DFT results

* AlNi$_2$Ti$_2$Sb (space group No. 160), under biaxial strain of +1.6% in the (0001) plane, other dimensions fixed: DFT (PBEsol) calculated electronic band gap 0.51 eV
* Pb2BiTaO6 (space group Amm2), +2.25% shear strain between [001] and [100]: DFT-LDA calculated electronic band gap 1.35 eV